* interstitial hydrogen near the Si2N2O/Si(001) heterointerface, 8.4 Å into Si, measured from interface 1, 2 Si bonds (q = +1), 1 Si bonds (q = -1): DFT-HSE06 (remark: one site in one model; a metastable level; this method missed its lab check) thermodynamic charge-state transition energy (0/-1) measured from the valence band top of amorphous Si2N2O 2.17 eV, EC − Et (0/-1, a-Si2N2O) 2.84 eV